Calculated properties

Compound & Space group & Method & Calculated band-gap energy [eV] \\
\hline
Hg7STe6 & R-3m & optB88-vdW & 0.00 \\